compound & symmetry & functional & E_form [eV/atom] & experimental value \\
\hline
NaAlSiO4 & I-4 & DFT-r2SCAN & -3.02 & NaAlSiO4 (nepheline, P63): formation enthalpy = -2092.1 kJ/mol (298.15 K) \\
MoTiSe3Te & Cm & rev-vdW-DF2 & -0.67 & - \\
Ca3AlO4F & I4/mcm & DFT-PBEsol & -3.15 & - \\
Ru6Pt6CuNi3 & Fmm2 & SevenNet-l3i5 (machine-learned potential) & 0.04 & - \\